Computed values

transition-state theory on PBE0-D3(BJ) gives the gas-phase reaction Bi(NMe2)3 + NH3 → Bi(NH2)(NMe2)2 + HNMe2 (remark: not checked against measurements; the barrier from the reactants' complex may be much higher) a log10(k_obs/s⁻¹) under pseudo-first-order conditions, 100 Pa co-reactant, 200 °C of -2.8, a log10(k_obs/s⁻¹) under pseudo-first-order conditions, 100 Pa co-reactant, 300 °C of -1.8 and a log10(k_obs/s⁻¹) under pseudo-first-order conditions, 100 Pa co-reactant, 400 °C of -1.1.
transition-state theory on PBE0-D3(BJ) gives the gas-phase reaction MoCl4(thf)2 + H2 → MoHCl3(thf)2 + HCl (thf: tetrahydrofuran) (remark: not checked against measurements; oxidative addition wasn't searched) a log10(k_obs/s⁻¹) under pseudo-first-order conditions, 100 Pa co-reactant, 200 °C of -9.8, a log10(k_obs/s⁻¹) under pseudo-first-order conditions, 100 Pa co-reactant, 300 °C of -7.4 and a log10(k_obs/s⁻¹) under pseudo-first-order conditions, 100 Pa co-reactant, 400 °C of -5.7.
transition-state theory on ωB97M-V//PBE0-D3(BJ) predicts that the gas-phase reaction ScEt3 + NH3 → ScEt2(NH2) + C2H6 (remark: not checked against measurements; the reactants first form a complex; the barrier from the reactants' complex may be much higher) has a log10(k_obs/s⁻¹) under pseudo-first-order conditions, 100 Pa co-reactant, 200 °C of 6.5, a log10(k_obs/s⁻¹) under pseudo-first-order conditions, 100 Pa co-reactant, 300 °C of 5.8 and a log10(k_obs/s⁻¹) under pseudo-first-order conditions, 100 Pa co-reactant, 400 °C of 5.3.
transition-state theory on ωB97M(2)//PBE0-D3(BJ) gives the gas-phase reaction Sr(C5Me5)2 + HF → Sr(C5Me5)F + C5Me5H (remark: not checked against measurements; the saddle lies below the separated products; the reactants first form a complex; the barrier from the reactants' complex may be much higher) a log10(k_obs/s⁻¹) under pseudo-first-order conditions, 100 Pa co-reactant, 400 °C of 6.4.
transition-state theory on ωB97M-V//PBE0-D3(BJ) predicts that the gas-phase reaction SiH3Me + H2O → SiH2Me(OH) + H2 (remark: not checked against measurements; the barrier from the reactants' complex may be much higher) has a log10(k_obs/s⁻¹) under pseudo-first-order conditions, 100 Pa co-reactant, 200 °C of -13.4, a log10(k_obs/s⁻¹) under pseudo-first-order conditions, 100 Pa co-reactant, 300 °C of -10.5 and a log10(k_obs/s⁻¹) under pseudo-first-order conditions, 100 Pa co-reactant, 400 °C of -8.4.
transition-state theory on CCSD(T)//PBE0-D3(BJ) gives the gas-phase reaction Mo(EtCp)(CO)2(NO) + H2 → MoH(CO)2(NO) + EtCpH (remark: not checked against measurements; the saddle lies below the separated products; oxidative addition wasn't searched) a log10(k_obs/s⁻¹) under pseudo-first-order conditions, 100 Pa co-reactant, 200 °C of -24.7, a log10(k_obs/s⁻¹) under pseudo-first-order conditions, 100 Pa co-reactant, 300 °C of -19.0 and a log10(k_obs/s⁻¹) under pseudo-first-order conditions, 100 Pa co-reactant, 400 °C of -15.6.
transition-state theory on PBE0-D3(BJ) gives the gas-phase reaction W(NtBu)2(NMe2)2 + HF → W(NtBu)2F(NMe2) + HNMe2 (remark: not checked against measurements; the reactants first form a complex; the barrier from the reactants' complex may be much higher) a log10(k_obs/s⁻¹) under pseudo-first-order conditions, 100 Pa co-reactant, 200 °C of 4.5, a log10(k_obs/s⁻¹) under pseudo-first-order conditions, 100 Pa co-reactant, 300 °C of 4.0 and a log10(k_obs/s⁻¹) under pseudo-first-order conditions, 100 Pa co-reactant, 400 °C of 3.7.
transition-state theory on r²SCAN-D4//PBE0-D3(BJ) gives the gas-phase reaction Sn(OMe)4 + H2S → Sn(OMe)3(SH) + MeOH (remark: not checked against measurements; the reactants first form a complex; the barrier from the reactants' complex may be much higher) a log10(k_obs/s⁻¹) under pseudo-first-order conditions, 100 Pa co-reactant, 200 °C of 4.1, a log10(k_obs/s⁻¹) under pseudo-first-order conditions, 100 Pa co-reactant, 300 °C of 3.8 and a log10(k_obs/s⁻¹) under pseudo-first-order conditions, 100 Pa co-reactant, 400 °C of 3.6.
transition-state theory on CCSD(T)//PBE0-D3(BJ) gives the gas-phase reaction SiCl4 + H2O → SiCl3(OH) + HCl (remark: not checked against measurements; the barrier from the reactants' complex may be much higher) a log10(k_obs/s⁻¹) under pseudo-first-order conditions, 100 Pa co-reactant, 200 °C of -7.7, a log10(k_obs/s⁻¹) under pseudo-first-order conditions, 100 Pa co-reactant, 300 °C of -5.8 and a log10(k_obs/s⁻¹) under pseudo-first-order conditions, 100 Pa co-reactant, 400 °C of -4.4.
transition-state theory on PBE0-D3(BJ) gives the gas-phase reaction Ni(EtCp)2 + NH3 → Ni(EtCp)(NH2) + EtCpH (remark: not checked against measurements; the saddle lies below the separated products; the barrier from the reactants' complex may be much higher) a log10(k_obs/s⁻¹) under pseudo-first-order conditions, 100 Pa co-reactant, 200 °C of -10.6, a log10(k_obs/s⁻¹) under pseudo-first-order conditions, 100 Pa co-reactant, 300 °C of -8.4 and a log10(k_obs/s⁻¹) under pseudo-first-order conditions, 100 Pa co-reactant, 400 °C of -6.8.
transition-state theory on ωB97M-V//PBE0-D3(BJ) gives the gas-phase reaction La(NEtMe)3 + NH3 → La(NH2)(NEtMe)2 + HNEtMe (remark: not checked against measurements; the saddle lies below the separated products; the reactants first form a complex; the barrier from the reactants' complex may be much higher) a log10(k_obs/s⁻¹) under pseudo-first-order conditions, 100 Pa co-reactant, 200 °C of 6.4, a log10(k_obs/s⁻¹) under pseudo-first-order conditions, 100 Pa co-reactant, 300 °C of 5.7 and a log10(k_obs/s⁻¹) under pseudo-first-order conditions, 100 Pa co-reactant, 400 °C of 5.2.
transition-state theory on CCSD(T)//PBE0-D3(BJ) predicts that the gas-phase reaction RuF3 + SiH4 → RuHF2 + SiH3F (remark: not checked against measurements; the reactants first form a complex; oxidative addition wasn't searched; at the collision or kT/h limit) has a log10(k_obs/s⁻¹) under pseudo-first-order conditions, 100 Pa co-reactant, 200 °C of 6.9.
transition-state theory on CCSD(T)//PBE0-D3(BJ) gives the gas-phase reaction TiCl4 + HF → TiFCl3 + HCl (remark: not checked against measurements; the barrier from the reactants' complex may be much higher) a log10(k_obs/s⁻¹) under pseudo-first-order conditions, 100 Pa co-reactant, 200 °C of -1.1, a log10(k_obs/s⁻¹) under pseudo-first-order conditions, 100 Pa co-reactant, 300 °C of -0.3 and a log10(k_obs/s⁻¹) under pseudo-first-order conditions, 100 Pa co-reactant, 400 °C of 0.3.
transition-state theory on ωB97M-V//PBE0-D3(BJ) gives the gas-phase reaction In(OMe)3 + H2S → In(OMe)2(SH) + MeOH (remark: not checked against measurements; the reactants first form a complex; the barrier from the reactants' complex may be much higher) a log10(k_obs/s⁻¹) under pseudo-first-order conditions, 100 Pa co-reactant, 300 °C of 6.1 and a log10(k_obs/s⁻¹) under pseudo-first-order conditions, 100 Pa co-reactant, 400 °C of 5.6.
transition-state theory on PBE0-D3(BJ) gives the gas-phase reaction NbF5 + SiH4 → NbHF4 + SiH3F (remark: not checked against measurements) a log10(k_obs/s⁻¹) under pseudo-first-order conditions, 100 Pa co-reactant, 200 °C of -5.2, a log10(k_obs/s⁻¹) under pseudo-first-order conditions, 100 Pa co-reactant, 300 °C of -3.7 and a log10(k_obs/s⁻¹) under pseudo-first-order conditions, 100 Pa co-reactant, 400 °C of -2.7.
transition-state theory on ωB97M(2)//PBE0-D3(BJ) predicts that the gas-phase reaction MoCpH(CO)3 + H2 → MoH2(CO)3 + CpH (remark: not checked against measurements; the saddle lies below the separated products; oxidative addition wasn't searched) has a log10(k_obs/s⁻¹) under pseudo-first-order conditions, 100 Pa co-reactant, 200 °C of -28.6, a log10(k_obs/s⁻¹) under pseudo-first-order conditions, 100 Pa co-reactant, 300 °C of -21.9 and a log10(k_obs/s⁻¹) under pseudo-first-order conditions, 100 Pa co-reactant, 400 °C of -17.3.